compound & case & functional & remark & result \\
\hline
amorphous Hf18.18Si18.18N18.18O45.45 (at.%) & N_O, averaged over sites & HSE06 & this method failed its lab check in oxides; a learned potential made the glass & U_eff (q = 0) -0.22 eV \\
amorphous Al50Si50 oxynitride with 19% N & - & r2SCAN+rVV10 & a learned potential made the glass & density d 2.85 g/cm³ \\